{"compound": "Cd5Hg2STe6", "space_group": "Cm", "system": "+2.4% biaxial strain in the (001) plane", "method": "GW (G₀W₀@r2SCAN)", "computed minimum direct band gap [eV]": 0.853}
{"compound": "GaRh2Ti2Zn", "space_group": "C2/m, No. 12", "method": "SCAN+rVV10", "density of states within about 0.2 eV of the Fermi energy [states/eV per atom]": 0.526}